Calculated properties

DFT-PBEsol run on MgAl₅ [C2/m, No. 12], (010) face, t_film = 4.4 Å (remark: doubtful) finished: near-Fermi-level density of states (DOS, window half-width ≈ 0.2 eV) = 0.424 states/eV per atom